LiCa2Mg2B3N6 (Fmmm) by rev-vdW-DF2 (remark: doubtful: it includes the strain energy of another functional's geometry) => ΔH_mix relative to LiCa4B3N6 (Im-3m) and LiMg4B3N6 (Im-3m) -16.46 meV/atom